Calculated properties

amorphous SiO2 with 4.1 OH per nm², band of the N-C stretch of CH2 bonded to C and N (mixed with the N-C stretch of CH3 bonded to N; the higher in wavenumber of 2 such; one mode per cell) at the reacting site before the step (O)2Hf(NEtMe)2* + H2O → (O)2Hf(NEtMe)(OH)* + HNEtMe (earlier: Hf(NEtMe)4 binds at O-H and loses NEtMe as HNEtMe, then the grafted group loses NEtMe as HNEtMe to another O-H), 1.5 nm² cell | DFT-PBEsol (remark: one small patch, and a learned potential made the glass) | average length of the stretching bonds 1.460 Å
amorphous InGaZnO4 with 6.9 OH per nm², band of the O-H stretch of weakly hydrogen-bonded OH bonded to Ga (one mode per cell) at the reacting site before the step O-H* + SiH3(NiPr2) → O-SiH3* + HNiPr2, 1.2 nm² cell | rev-vdW-DF2 (remark: one small patch, and a learned potential made the glass) | average length of the stretching bonds 0.974 Å